First-principles data

When a Zn interstitial in Ca₅O₆Zn (space group C2/m) (growth conditions most conducive to defect formation) is calculated with r2SCAN with HSE06 band edges (remark: further charges may be stable), the E_form at the VBM (q = +1) is -0.13 eV. We ran r2SCAN with HSE06 band edges on a Ba-on-Ca antisite in walstromite (BaCa₂O₉Si₃) (2i, frac. coords. 0.27 0.22 0.49, growth conditions minimizing the defect's E_form) and found that its E_form at the VBM (q = 0) is 0.36 eV. When interstitial O in monoclinic HfO2 (space group P21/c) (in the growth that favours it most) is calculated with r2SCAN with HSE06 band edges, the E_form at the VBM (q = +2) is 1.15 eV and the E_form at the VBM (q = +1) is 1.83 eV. When a vanadium interstitial in scheelite-type scandium vanadate (growth conditions most conducive to defect formation) is calculated with r2SCAN with HSE06 band edges (remark: further charges may be stable), the E_form at the VBM (q = +5) is -9.21 eV and the E_form at the VBM (q = +1) is -0.56 eV.